We ran r2SCAN+rVV10 on Sc3GeSe2 (Fddd, no. 70) and found that its calculated density is 4.94 g/cc, its signed distance to the hull of all other phases (positive above) is -19 meV atom⁻¹, its atomization energy per atom is 5.31 eV/atom and its N(E_F) is 0.32 per eV per atom. We ran r2SCAN+rVV10 on NdH2Br (R-3m) and found that its calculated density is 5.40 g/cc and its signed distance to the hull of all other phases (positive above) is -19 meV atom⁻¹. When Sr11Lu24MgO48 (Imm2) is calculated with r2SCAN, the calculated density is 8.42 g/cc, the signed distance to the hull of all other phases (positive above) is 52 meV atom⁻¹ and the atomization energy per atom is 6.70 eV/atom. We ran r2SCAN on Zr6NiGa2 (P-62m, no. 189) and found that its calculated density is 6.90 g/cc, its signed distance to the hull of all other phases (positive above) is 10 meV atom⁻¹, its atomization energy per atom is 5.39 eV/atom and its N(E_F) is 1.07 per eV per atom. When LiPdSn4 (I4/mcm, no. 140) is calculated with r2SCAN+rVV10, the calculated density is 7.53 g/cc, the atomization energy per atom is 3.59 eV/atom and the N(E_F) is 0.335 per eV per atom. We ran r2SCAN on Mn5Ge (P-1, no. 2) and found that its calculated density is 6.68 g/cc, its signed distance to the hull of all other phases (positive above) is 60 meV atom⁻¹, its atomization energy per atom is 3.39 eV/atom and its N(E_F) is 0.63 per eV per atom. We ran r2SCAN+rVV10 on Cs2HfO3 (Cmcm, no. 63) and found that its calculated density is 6.48 g/cc, its signed distance to the hull of all other phases (positive above) is -82 meV atom⁻¹ and its atomization energy per atom is 5.56 eV/atom. When MoRu3 (P63/mmc) is calculated with PBEsol, the calculated density is 12.03 g/cc, the signed distance to the hull of all other phases (positive above) is -23 meV atom⁻¹ and the N(E_F) is 0.98 per eV per atom. We ran r2SCAN on Y2Zn3 (Immm) and found that its calculated density is 5.90 g/cc, its signed distance to the hull of all other phases (positive above) is 75 meV atom⁻¹, its atomization energy per atom is 2.88 eV/atom and its N(E_F) is 0.78 per eV per atom. When RbBiO2 (C2/c, no. 15) is calculated with r2SCAN+rVV10, the calculated density is 6.62 g/cc, the signed distance to the hull of all other phases (positive above) is -26 meV atom⁻¹ and the atomization energy per atom is 3.78 eV/atom. We ran r2SCAN on Pd2In (Pnma, no. 62) and found that its calculated density is 10.96 g/cc, its signed distance to the hull of all other phases (positive above) is -10 meV atom⁻¹, its atomization energy per atom is 4.09 eV/atom and its N(E_F) is 0.40 per eV per atom. We ran r2SCAN on V4Pd5 (I4/mmm, no. 139) and found that its calculated density is 9.39 g/cc, its signed distance to the hull of all other phases (positive above) is 41 meV atom⁻¹, its atomization energy per atom is 4.58 eV/atom and its N(E_F) is 0.64 per eV per atom. When Ca2AuSi2 (C2/m, no. 12) is calculated with r2SCAN, the calculated density is 4.96 g/cc, the signed distance to the hull of all other phases (positive above) is 18 meV atom⁻¹, the atomization energy per atom is 4.07 eV/atom and the N(E_F) is 0.32 per eV per atom. We ran r2SCAN+rVV10 on Sc4O4Se3 (Amm2, no. 38) and found that its calculated density is 4.80 g/cc, its signed distance to the hull of all other phases (positive above) is 46 meV atom⁻¹ and its atomization energy per atom is 6.23 eV/atom. We ran r2SCAN on SrTb2O4 (Pnma, no. 62) and found that its calculated density is 7.53 g/cc and its signed distance to the hull of all other phases (positive above) is -5 meV atom⁻¹. We ran r2SCAN on Zr10AlSb6O (P-31m, no. 162) and found that its calculated density is 7.52 g/cc, its atomization energy per atom is 5.28 eV/atom and its N(E_F) is 0.538 per eV per atom. We ran r2SCAN on Pd5PtSi (P4/mmm, no. 123) and found that its calculated density is 11.87 g/cc, its signed distance to the hull of all other phases (positive above) is 14 meV atom⁻¹, its atomization energy per atom is 4.76 eV/atom and its N(E_F) is 0.47 per eV per atom. When Ti2NiSi2 (C2/m, no. 12) is calculated with r2SCAN, the calculated density is 5.06 g/cc, the signed distance to the hull of all other phases (positive above) is 32 meV atom⁻¹, the atomization energy per atom is 5.47 eV/atom and the N(E_F) is 0.67 per eV per atom. When ZrTa2B6 (P6/mmm, no. 191) is calculated with r2SCAN, the calculated density is 10.11 g/cc, the atomization energy per atom is 7.34 eV/atom and the N(E_F) is 0.24 per eV per atom. We ran PBEsol on Ta5VC6 (C2/m, no. 12) and found that its calculated density is 13.37 g/cc, its signed distance to the hull of all other phases (positive above) is 31 meV atom⁻¹ and its N(E_F) is 0.34 per eV per atom. We ran r2SCAN+rVV10 on Cd4ZnTe5 (R3m) and found that its calculated density is 5.75 g/cc, its signed distance to the hull of all other phases (positive above) is 14 meV atom⁻¹ and its atomization energy per atom is 2.46 eV/atom. We ran r2SCAN+rVV10 on AuIn17Se27 (P1, no. 1) and found that its calculated density is 6.00 g/cc, its signed distance to the hull of all other phases (positive above) is 16 meV atom⁻¹ and its atomization energy per atom is 3.33 eV/atom. We ran r2SCAN+rVV10 on Ba4In2Te2Se5 (P4/mbm, no. 127) and found that its calculated density is 5.65 g/cc, its signed distance to the hull of all other phases (positive above) is -13 meV atom⁻¹ and its atomization energy per atom is 4.24 eV/atom. We ran r2SCAN on cuprostibite (dicopper antimonide) and found that its calculated density is 8.53 g/cc, its signed distance to the hull of all other phases (positive above) is 31 meV atom⁻¹, its atomization energy per atom is 3.41 eV/atom and its N(E_F) is 0.27 per eV per atom. Measurements on Cu2Sb (P4/nmm) find a density of 8.42 g/cm³ (cuprostibite, calculated from cell, natural mineral, X-ray).